Simulation summary

Q: What does RPBE on rescaled rev-vdW-DF2 geometries give for Sb in place of one N atom 4.3 Å below the TiN(100) surface (remark: the same calculation in rev-vdW-DF2 missed its lab check on pure metals; run without spin, though it may be magnetic)?
A: The substitution energy (Sb taken from gaseous SbH3 minus 3/2 H2, N returned to gaseous NH3 minus 3/2 H2) is 8.59 eV.

Q: What does r2SCAN give for vacancy-mediated Ru diffusion in VN (P-6m2) (on V's site, paired with a vacancy of V) (remark: this method missed its lab check)?
A: The Ea for diffusion at constant cv is 2.30 eV.

Q: What does dielectric-dependent range-separated hybrid r2SCAN give for a vacancy of W in free-standing monolayer WS2 (2H) under 2% biaxial compression (remark: a further charge may be stable)?
A: The upper limit of the stable charge-state range is 1 e and the minimum stable charge state is -2 e.

Q: What does ωB97M-V/C-PCM//B3LYP-D4 give for the aqueous cleavage of the Si-O bond of Si(OSi(OH)3)2F-OSi(OH)3 (a cluster model of SiO2) by acid hydrolysis with H3O⁺ (3 further explicit waters, etchant at 1 mol/L, associative path) (remark: this method missed its lab check; in ωB97M-V/SMD it lies below a neighboring minimum, so is no barrier from that side; probably too high, as the hydronium must stay beside the bond)?
A: The Gibbs free energy change from the isolated reactants to the second transition state (hydrogen transfer) at 25 °C is 86.1 kJ mol⁻¹ and the relative Gibbs energy of TS3 (Si-O scission and H transfer, 25 °C, separated reactants = 0) is 85.4 kJ mol⁻¹.